First-principles data

HSE run on Ga₃AlP₄ [P-43m], Ba_Ga, ordered alloy finished: d_min(Ba–P), q = +1 = 2.83 angstrom, off-center distance of the Ba dopant, charge state +1 = 0.84 angstrom, d_min(Ba–P), q = 0 = 2.83 angstrom, off-center distance of the Ba dopant, charge state 0 = 0.77 angstrom, d_min(Ba–P), q = -1 = 2.87 angstrom, off-center distance of the Ba dopant, charge state -1 = 0.52 angstrom